Calculations on Co(CO)3(NO) adsorbed on clean TiN(100) (A = 1.16 nm² per cell) with transition-state theory on rev-vdW-DF2//r2SCAN+rVV10 (remark: not checked against measurements; its electronic state is in doubt; the adsorbed molecule has a nearly broken bond) yield a Arrhenius activation energy of molecular desorption (250 °C) of 1.89 eV, a log10 of the rate constant of molecular desorption in s⁻¹ (150 °C) of -2.4, a log10 of the rate constant of molecular desorption in s⁻¹ (250 °C) of 1.9, a log10 of the rate constant of molecular desorption in s⁻¹ (350 °C) of 4.8 and a log10 of the rate constant of molecular desorption in s⁻¹ (450 °C) of 6.9.
Calculations on the reaction MoCl5 → MoCl5* (between the inhibitors) at a full inhibitor layer of butanethiol (bound by BuSH → C4H9S* + ½ H2; 5.6 per nm²), less one molecule per cell, on bare (110) face of copper (1.08 nm² slab cell, gas phase at 10 Pa) with transition-state theory on optB88-vdW//r2SCAN+rVV10 (remark: not checked against measurements; from a constrained structure, not a true saddle; the adsorbed precursor is ionized, so this holds only at about one per cell; the inhibitors move aside, over an unknown barrier; the top may be a constrained point on the way into the layer; with estimated vibrations) yield a log10 of the net rate per site in s⁻¹, ignoring competing reactions (250 °C) of 4.1, a log10 of the net rate per site in s⁻¹, ignoring competing reactions (400 °C) of 3.0 and a log10 of the net rate per site in s⁻¹, ignoring competing reactions (550 °C) of 0.0.
With optB88-vdW//r2SCAN+rVV10, we obtain for the reaction Si(OH)(OtBu)3 → Si(OH)(OtBu)2* + OtBu* (Si(OH)(OtBu)3 = tris(tert-butoxy)(hydroxy)silane) at a full inhibitor layer of butanethiol (bound by BuSH → C4H9S* + ½ H2; 5.7 per nm²) on bare (0001) face of ruthenium (A = 1.57 nm² per cell) (remark: not checked against measurements; a surface atom is drawn up, over an unknown barrier; from a constrained structure, not a true saddle) a transition-state energy (relative to the separated reactants) of 6.23 eV, an activation barrier (from the adsorbed state) of 7.20 eV and a shift of the transition-state energy by the inhibitor (inhibited less uninhibited surface, each at its best site) of 7.23 eV.
Calculations on the reaction C6H6N* + H2O → aniline + OH* at a full inhibitor layer of aniline (bound by aniline → C6H6N* + ½ H2; 2.7 per nm²) on bare (110) face of tungsten (A = 1.48 nm² per cell) with r2SCAN+rVV10 yield a Bader charge of the reacting N atom at the transition state of -1.25 e, a Bader charge of the reacting O atom at the transition state of -1.27 e and a Bader charge of the reacting H atom at the transition state of 0.60 e.
Calculations on the reaction RuEt(CO)2* + H2 → RuH(CO)2* + C2H6 on amorphous Al2O3 with 7.2 OH per nm², carrying the product of O-H* + RuCpEt(CO)2 → O-RuEt(CO)2* + CpH (A = 1.11 nm² per cell) with r2SCAN+rVV10 (remark: not checked against measurements; one patch of a glass that a learned potential made; the precursor's own reaction is doubtful; the slab has a lower form) yield a reaction energy (from the separated reactants to the adsorbed products) of -0.61 eV, a reaction energy (from the separated reactants to the separated products) of -0.52 eV and a desorption energy of the gaseous product of 0.10 eV.
Calculations on the reaction Ru(dmbd)(CO)3 → Ru(dmbd)(CO)2* + CO (Ru(dmbd)(CO)3 = tricarbonyl(2,3-dimethylbutadiene)ruthenium) on bare noncrystalline HfO2 (1.19 nm² slab cell, gas phase at 10 Pa) with transition-state theory on rev-vdW-DF2//r2SCAN+rVV10 (remark: this method missed its lab check on sticking probabilities; a lower path may exist; one patch of a glass that a learned potential made) yield a Arrhenius activation energy of the reaction from the adsorbed state (250 °C) of 1.30 eV, a log10 of the rate constant of the reaction from the adsorbed state in s⁻¹ (250 °C) of -0.5, a log10 of the reverse rate constant in s⁻¹ (250 °C) of 9.8 and a log10 of the reaction probability per collision (250 °C) of -10.4.
With transition-state theory on optB88-vdW//r2SCAN+rVV10, we obtain for the reaction Co(CO)3(NO) → Co(CO)2(NO)* + CO at a full inhibitor layer of (dimethylamino)trimethylsilane (bound by SiMe3(NMe2) + H* → SiC3H9* + C2H7N; 2.8 per nm²), less one molecule per cell, on amorphous SiO2 with 4.1 OH/nm² (1.45 nm² slab cell, gas phase at 10 Pa) (remark: not checked against measurements; from a constrained structure, not a true saddle; one patch of a glass that a learned potential made; the slab has a lower form; with estimated vibrations) a Arrhenius activation energy of the reaction from the adsorbed state (250 °C) of 1.44 eV, a log10 of the rate constant of the reaction from the adsorbed state in s⁻¹ (250 °C) of -0.3, a log10 of the reverse rate constant in s⁻¹ (250 °C) of 10.5 and a log10 of the reaction probability per collision (250 °C) of -11.2.
With transition-state theory on optB88-vdW//r2SCAN+rVV10, we obtain for tetrakis(ethylmethylamido)hafnium adsorbed on bare Co(0001) (1.47 nm² cell, gas at 10 Pa) (remark: not checked against measurements) a log10 of the equilibrium fractional coverage by the intact molecule, ignoring reactions (250 °C) of 0.0.